First-principles data

AlH3 (aluminium hydride) [Cmcm] / r2SCAN (remark: without LO-TO splitting) / top optical phonon 2061 cm⁻¹
K2TiHF7 [P21/m] / r2SCAN (remark: without LO-TO splitting) / top optical phonon 3263 cm⁻¹
NaFeS2 [C2/m] / r²SCAN+rVV10 (remark: has imaginary modes; without LO-TO splitting) / top optical phonon 398 cm⁻¹
MnFeGe [P-3m1] / r2SCAN (remark: without LO-TO splitting) / top optical phonon 277 cm⁻¹
Ti [P6/mmm] / r2SCAN (remark: without LO-TO splitting) / top optical phonon 232 cm⁻¹
KCrV2O7 [P2/c] / r²SCAN+U (remark: without LO-TO splitting) / top optical phonon 1046 cm⁻¹
Zr2Pt2InSb [I-42d] / r2SCAN (remark: without LO-TO splitting) / top optical phonon 223 cm⁻¹
AgBi(SO4)2 [R-3] / r2SCAN (remark: has imaginary modes; without LO-TO splitting) / top optical phonon 1258 cm⁻¹
ZnCo2F6 [P-31m] / r²SCAN+U (remark: without LO-TO splitting) / top optical phonon 493 cm⁻¹
SrZnCoF6 [P-31c] / r²SCAN+U (remark: without LO-TO splitting) / top optical phonon 459 cm⁻¹
MgHgTe2 [R3m] / r²SCAN+rVV10 (remark: without LO-TO splitting) / top optical phonon 248 cm⁻¹
BaSi2-type strontium digermanide / r2SCAN (remark: without LO-TO splitting) / top optical phonon 290 cm⁻¹